Simulation summary

- TiTaMo3 (Fmm2), (110) surface plane, 10.4 Å thick: HSE (remark: doubtful: the average over energy may be far from the value at the Fermi level itself, and can even change the other way) density of states within about 0.2 eV of the Fermi energy 0.697 states/eV per atom
- Sr2PdGa10 (I4/mmm), (101) surface plane, 12.9 Å thick: GGA-PBEsol (remark: doubtful) density of states within about 0.2 eV of the Fermi energy 0.342 states/eV per atom
- Ge4C (C2/m), (110) surface plane, 7.2 Å thick: BEEF-vdW density of states within about 0.2 eV of the Fermi energy 0.202 states/eV per atom
- AuZn2Ga (P4/mmm), (110) surface plane, 4.9 Å thick: r²SCAN density of states within about 0.2 eV of the Fermi energy 0.285 states/eV per atom
- NbAu2 (P6/mmm), (10-10) surface plane, 4.0 Å thick: GGA-PBEsol density of states within about 0.2 eV of the Fermi energy 1.278 states/eV per atom
- W6Ag (C2/m): r2SCAN+rVV10 density of states within about 0.2 eV of the Fermi energy 0.489 states/eV per atom
- MgScNiCu (F-43m), (110) surface plane, 4.4 Å thick: r2SCAN+rVV10 density of states within about 0.2 eV of the Fermi energy 0.872 states/eV per atom
- MoCo2Al (P4/mmm): rev-vdW-DF2 density of states within about 0.2 eV of the Fermi energy 0.515 states/eV per atom, average Fermi velocity 3.675 10⁵ m/s